{"formula": "t-ZrO2 (101) slab in vacuum (P42/nmc, 6 cation layers)", "case": "indexed on a 3.6 × 3.6 × 5.2 Å cell, bare, doped with 1 Ti for Zr per 45 Å² cell, dopants in the second cation layer", "xc": "one-shot HSE06 on r2SCAN+rVV10 orbitals and geometries", "remark": "not checked against measurements", "energy of solution of rutile TiO2 with formation of monoclinic ZrO2 [eV per Ti]": 0.148}
{"formula": "free-standing (001) slab of monoclinic (P21/c) HfO2 with 6 cation layers", "case": "2×1 cell, bare, doped with 1 Ti for Hf per 53 Å² cell, dopants in the middle layers", "xc": "r2SCAN+rVV10", "remark": "not checked against measurements", "energy of solution of rutile TiO2 with formation of monoclinic HfO2 [eV per Ti]": 0.283, "doping-induced change in vacuum-level offset (absolute value) [eV]": 0.01}